Simulation summary

RPBE on rescaled r2SCAN geometries predicts that the V_Ti–O complex in TiSi₂ (space group Cmcm, #63) (O coordinated by 3 Si) (remark: not checked against measurements) has a binding energy of interstitial O to the vacancy (positive if they attract, without zero-point energy) of 1.02 eV and a binding energy of interstitial O to the vacancy (positive if they attract, with zero-point energy from r2SCAN) of 1.03 eV.

RPBE on rescaled r2SCAN geometries predicts that the V_Al–O complex in NiAl (space group Pm3̄m, #221) (O coordinated by 4 Al and 1 Ni, one Ni displaced from its lattice site onto the Al sublattice) (remark: not checked against measurements; the lone vacancy reconstructs, with one Ni atom moved from its own site to a site of Al) has a binding energy of interstitial O to the vacancy (positive if they attract, without zero-point energy) of 1.35 eV and a binding energy of interstitial O to the vacancy (positive if they attract, with zero-point energy from r2SCAN) of 1.37 eV.

r2SCAN+rVV10 on rescaled r2SCAN geometries predicts that the V_Ru–O complex in RuSi (space group Pm3̄m, #221) (2 Si and 1 Ru around the oxygen atom) (remark: not checked against measurements) has a binding energy of interstitial O to the vacancy (positive if they attract, without zero-point energy) of 2.56 eV and a binding energy of interstitial O to the vacancy (positive if they attract, with zero-point energy from r2SCAN) of 2.55 eV.

RPBE on rescaled r2SCAN geometries predicts that the V_C–O complex in TaC (space group Fm3̄m, #225) (O coordinated by 6 Ta) (remark: not checked against measurements) has a binding energy of interstitial O to the vacancy (positive if they attract, without zero-point energy) of 4.69 eV and a binding energy of interstitial O to the vacancy (positive if they attract, with zero-point energy from r2SCAN) of 4.76 eV.